Simulation summary

r2SCAN predicts that Ge5C (Imm2) has a formation enthalpy of 0.3 eV/atom.
r2SCAN predicts that tetragonal Zr2PdAuCu2In2 (P-4m2, tetragonal) has an electron-phonon resistivity at 300 K of 21 micro-ohm cm.
PBEsol predicts that TiWCu (I4mm) (on the lattice of TiWAl) has a ρλ figure of merit for basal-plane transport of 9.333 10⁻¹⁶ Ω m² and a (ρλ)_c of 11.72 10⁻¹⁶ Ω m².
rVV10 gives monoclinic ZrS2Br2 (C2/m, monoclinic) (+1% biaxial strain in the (001) plane) a computed minimum vertical band gap of 1.370 eV.
LDA gives Nb3VAu4 (I4/mmm) (remark: doubtful: it includes the strain energy of another functional's geometry) an energy of mixing ΔE_mix (reference states: NbAu and VAu, both in space group P4/mmm) of 26.45 meV/atom.
r2SCAN predicts that CaCu2Si2N (Fmmm) has a DOS within ~0.4 eV of EF of 0.262 states/eV per atom.
SG4 gives cubic AgZnIn (F-43m, cubic) a DOS within ~0.2 eV of EF of 0.342 states/eV per atom and a mean Fermi speed of 12.70 10⁵ m/s.
HSE06 predicts that Al5P4As (Imm2) has a computed minimum vertical band gap of 2.145 eV.
MS-PBEl gives cubic TiHfCr4 (F-43m, cubic) a V/N of 14 Å³/atom.
PBEsol+SOC gives tetragonal Au2CuZn (P4/mmm, tetragonal) a DOS within ~0.2 eV of EF of 0.290 states/eV per atom.
PBEsol gives orthorhombic Sr2Nb2S7 (Cmc21, orthorhombic) a mass density of 3.881 g/cm^3, a nearest-neighbor distance averaged over all atoms of 2.451 Å, a unit-cell parameter a of 4.828 Å, a unit-cell parameter b of 30.81 Å, a c of 6.735 Å and an average distance from the S site to the atoms in its nearest-neighbour shell of 2.422 Å.
HSE06 gives tetragonal Ga4NPAs2 (P-42m, tetragonal) a lowest zone-centre optic mode frequency (negative when imaginary) of 96.68 cm⁻¹.